compound	space group	theory	theoretical optical absorption onset relative to E_g [eV]	direct optical absorption onset E_onset at 10 μm⁻¹ [eV]	α at 589 nm (direct transitions only) [per μm]	ideal solar conversion efficiency of a 0.5 micron thick PV cell without phonon-assisted absorption [%]
AuAlTe2	P1	r2SCAN+rVV10 shifted to the HSE06 gap	0.35	2.45	2.6	19.6
Ba3InAs3	Pnma	r2SCAN+rVV10 shifted to the HSE06 gap	0.22	2.17	8.2	26.0
Rb3K4O2I3	Immm	r2SCAN+rVV10 shifted to the HSE06 gap	0.34	4.83	0.16	12.8
Gd4N2SeS2	C2/m	r2SCAN shifted to the HSE06 gap	0.94	3.42	0.00	6.1
Fr3V3O8	P-3m1	r2SCAN+U shifted to the HSE06 gap	0.84	3.55	0.00	3.9
Cs2CuFe3F12	P-1	r2SCAN+U shifted to the HSE06 gap	0.00	3.79	0.17	10.6
MgV4O8	Cm	r2SCAN+U shifted to the HSE06 gap	0.48	1.90	19	19.0
CrCmPoO6	P-31c	r2SCAN shifted to the HSE06 gap	0.04	2.08	13	27.3